Simulation summary

With ωB97M-V//ωB97X-D3(BJ), we obtain for the gas-phase dissociation InMe2(acac)⁺ → InMe2⁺ + acac (acac: acetylacetonato) (remark: not checked against measurements) a dissociation energy at 0 K of 2.06 eV. With ωB97M-V//ωB97X-D3(BJ), we obtain for the gas-phase unimolecular decomposition of the SnI4 cation to SnI3 + I⁺ (remark: not checked against measurements) a dissociation energy at 0 K of 3.34 eV. With ωB97M-V//ωB97X-D3(BJ), we obtain for the gas-phase dissociation SbCl2I⁻ → SbCl2⁻ + I (remark: not checked against measurements; a ground state's spin is unsure) a dissociation energy at 0 K of 2.19 eV. Calculations on the gas-phase dissociation GeMe⁻ → Ge + CH3⁻ with ωB97M-V//ωB97X-D3(BJ) (remark: not checked against measurements; an atom's spin-orbit lowering may be too small) yield a dissociation energy at 0 K of 3.27 eV. Calculations on the gas-phase dissociation SnF(OH)⁺ → SnF⁺ + OH with ωB97M-V//ωB97X-D3(BJ) (remark: not checked against measurements) yield a dissociation energy at 0 K of 1.10 eV. Calculations on the gas-phase dissociation GaBr3(OMe2)⁺ → GaBr2(OMe2) + Br⁺ with ωB97M-V//ωB97X-D3(BJ) (remark: not checked against measurements) yield a dissociation energy at 0 K of 5.97 eV. With ωB97M-V//ωB97X-D3(BJ), we obtain for gas-phase fragmentation of the C2F5Br⁻ anion to CF2Br⁻ and neutral CF3 (parent molecule: bromopentafluoroethane) (remark: not checked against measurements) a dissociation energy at 0 K of 2.67 eV. With ωB97M-V//ωB97X-D3(BJ), we obtain for the gas-phase dissociation BCl3(NMe3)⁺ (in loosely held pieces) → BCl3⁺ + NMe3 (remark: not checked against measurements) a dissociation energy at 0 K of 3.94 eV.